Calculated properties

crystal & system & functional & remark & result \\
\hline
rock-salt TaC & Hf at the Ta position & RPBE & not checked against measurements & isotropic principal value of the elastic dipole (positive if it expands the crystal) 4.6 eV \\
gaseous GaCl2(NMe2) & name: dichloro(dimethylamido)gallium & binary-encounter-Bethe (BEB) theory on G0W0 levels//ωB97X-D3(BJ) & not checked against measurements & total electron-impact ionization cross section at 70 eV 17.4 Å²; total electron-impact ionization cross section at 100 eV 17.0 Å²; total electron-impact ionization cross section at 200 eV 13.6 Å²; total electron-impact ionization cross section at 500 eV 8.22 Å²; total electron-impact ionization cross section at 1000 eV 5.08 Å² \\